We ran r²SCAN+rVV10 on PbCPH6Br3 (space group Pm, No. 6) and found that its density-of-states mass of conduction electrons is 0.48 m_e, its electron effective density of states (Nc) at 300 K is 8.5e+18 cm⁻³, its energy of the next conduction band above the lowest one is 0.03 eV, its effective mass of holes is 0.24 m_e, its m_dh* is 0.23 m_e and its effective valence band density of states (300 K) is 2.8e+18 cm⁻³.
When Al2TeS4 (space group I4/m, No. 87) is calculated with r²SCAN, the density-of-states mass of conduction electrons is 3.2 m_e, the electron effective density of states (Nc) at 300 K is 1.4e+20 cm⁻³, the energy of the next conduction band above the lowest one is 0.00 eV, the effective mass of holes is 1.1 m_e, the m_dh* is 1.7 m_e and the effective valence band density of states (300 K) is 5.4e+19 cm⁻³.